| Formula | Symmetry | System | Method | Remark | Result |
|---|---|---|---|---|---|
| diamond cubic Si | - | substitutional Au impurity complexed with interstitial Si, total spin moment of 1 μB in the 0 charge state and 0 μB in the -1 charge state, with a metastable structure in the 0 charge state | HISS | it has rearranged away from the named sites; one charge is never the lowest (negative U); one vibration describes it poorly; such values missed their lab check | HR factor, q = 0, starting at the q = -1 geometry 59; 1D effective phonon energy ħΩ, charge 0, 0/-1 CCD 8 meV; HR factor, q = -1, starting at the q = 0 geometry 40; 1D effective phonon energy ħΩ, charge -1, 0/-1 CCD 11 meV; emission FWHM at 0 K for electron capture in charge state 0 0.07 eV |
| alpha-quartz SiO₂ | - | F dopant on an O site complexed with a Hf dopant on a Si site, total spin moment of 0 μB in the +1 charge state and 1 μB in the 0 charge state, with a metastable structure in the 0 charge state | hybrid DFT (HSE06) | it has rearranged away from the named sites; one charge is never the lowest (negative U); one vibration describes it poorly; from an extrapolated curve; such values missed their lab check | HR factor, q = 0, starting at the q = +1 geometry 100 |
| ZnGaInO₄ | P2/m, No. 10 | Al dopant on a Zn site complexed with interstitial O, cation-ordered structure, total magnetic moment 0 μB for q = +1 and 1 μB for q = 0, metastable configuration at q = +1 | DFT (r2SCAN) | a lower electronic state was found; one charge is never the lowest (negative U); one vibration describes it poorly; from an extrapolated curve; such values missed their lab check | HR factor, q = 0, starting at the q = +1 geometry 110 |
| hexagonal BN | - | B-on-N antisite, net magnetization 1 μB (q = -1), 0 μB (q = -2) | DFT (r2SCAN) | one vibration describes it poorly; such values missed their lab check | HR factor, q = -1, starting at the q = -2 geometry 27; 1D effective phonon energy ħΩ, charge -1, -1/-2 CCD 38 meV; HR factor, q = -2, starting at the q = -1 geometry 13; 1D effective phonon energy ħΩ, charge -2, -1/-2 CCD 58 meV; emission linewidth at 0 K for hole capture by the -2 charge state 0.53 eV |
| 4H-SiC | P6₃mc, No. 186 | P dopant on a C site complexed with H in an interstitial position, C(h) site, total magnetization 0 μ_B (q = +2) and 1 μ_B (q = +1), metastable structure at q = +2 | hybrid DFT (HSE06) | one charge is never the lowest (negative U); the pair isn't bound at some charges; one vibration describes it poorly; such values missed their lab check | HR factor, q = +2, starting at the q = +1 geometry 9.4; 1D effective phonon energy ħΩ, charge +2, +2/+1 CCD 185 meV; 1D effective phonon energy ħΩ, charge +1, +2/+1 CCD 78 meV |
| monoclinic ZrO₂ | - | N in an interstitial position, total spin moment of 0 μB in the +1 charge state and 1 μB in the 0 charge state, with a metastable structure in the +1 charge state | DD-r2SCAN | a lower electronic state was found; one charge is never the lowest (negative U); one vibration describes it poorly; from an extrapolated curve; such values missed their lab check | HR factor, q = 0, starting at the q = +1 geometry 120 |
| zincblende GaAs | F4̄3m, No. 216 | Cl dopant on an As site, net magnetization 1 μB (q = +1), 0 μB (q = 0) | HISS | one charge is never the lowest (negative U); one vibration describes it poorly; from an extrapolated curve; such values missed their lab check | HR factor, q = +1, starting at the q = 0 geometry 120 |
| monoclinic HfO2 | P21/c | interstitial Fe, net spin 3 μB at charge +1 and 2 μB at charge 0 | HISS | one vibration describes it poorly; such values missed their lab check | HR factor, q = +1, starting at the q = 0 geometry 69; 1D effective phonon energy ħΩ, charge +1, +1/0 CCD 17 meV; 1D effective phonon energy ħΩ, charge 0, +1/0 CCD 20 meV |